With PBEsol on HSE06 geometries, we obtain for interstitial Os in diamond cubic Si in Fd-3m (charge -1, spin 1/2, about D2d symmetry, nucleus: Si with 4 Si at 2.35 to 2.36 Å, 5.95 Å from the atom with the most spin, mean of 4 alike) (remark: the isotropic part lacks core polarization) an isotropic part of the ²⁹Si hyperfine tensor of 1.26 MHz and an anisotropic ²⁹Si hyperfine constant b (A∥ = a + 2b) of -0.08 MHz.

Calculations on Sc_Si in α-quartz silicon dioxide in P3_221 (charge +1, spin 1, about C1 symmetry, nucleus: Si with 4 O at 1.61 to 1.66 Å, 1.66 Å from the atom with the most spin) with HSE (remark: a lower, rearranged state exists; the isotropic part lacks core polarization) yield an isotropic part of the ²⁹Si hyperfine tensor of 19.3 MHz and an anisotropic ²⁹Si hyperfine constant b (A∥ = a + 2b) of 0.59 MHz.

Calculations on Zn_Si in beta-silicon nitride (charge -1, spin 1/2, about Cs symmetry, nucleus: Si with 4 N at 1.72 to 1.74 Å, 1.74 Å from the atom with the most spin, mean of 2 alike) with DD-PBE0 on HSE06 geometries (remark: the isotropic part lacks core polarization) yield an isotropic part of the ²⁹Si hyperfine tensor of 28.6 MHz and an anisotropic ²⁹Si hyperfine constant b (A∥ = a + 2b) of 0.34 MHz.

With DD-PBE0 on HSE06 geometries, we obtain for the (V_C–B_C) defect complex in 4H-silicon carbide (4H polytype, charge 0, spin 1/2, on the quasi-cubic site of C and the quasi-cubic site of C, about C1 symmetry, nucleus: Si with 3 C at 1.86 to 1.92 Å, 3.01 Å from the atom with the most spin) (remark: rough, as it's sensitive to the k-mesh; the isotropic part lacks core polarization) an isotropic part of the ²⁹Si hyperfine tensor of -47.3 MHz and an anisotropic ²⁹Si hyperfine constant b (A∥ = a + 2b) of -9.55 MHz.

Calculations on the (V_Si–P_Ge) defect complex in zinc-blende Si0.5Ge0.5 (an ordered alloy, charge -2, spin 1/2, about Cs symmetry, nucleus: Si with 4 Ge at 2.40 Å, 6.24 Å from the atom with the most spin, mean of 2 alike) with PBEsol on HSE06 geometries (remark: the isotropic part lacks core polarization) yield an isotropic part of the ²⁹Si hyperfine tensor of -7.55 MHz and an anisotropic ²⁹Si hyperfine constant b (A∥ = a + 2b) of -0.89 MHz.

Calculations on the (V_N–Al_Si) defect complex in sinoite (disilicon dinitride oxide) (charge +1, spin 1/2, about C1 symmetry, nucleus: Si with 1 O at 1.59 Å and 2 N at 1.69 to 1.70 Å, with the most spin) with PBEsol on HSE06 geometries (remark: this charge is never the stable one; not fully relaxed; the isotropic part lacks core polarization) yield an isotropic part of the ²⁹Si hyperfine tensor of -239 MHz and an anisotropic ²⁹Si hyperfine constant b (A∥ = a + 2b) of -26.0 MHz.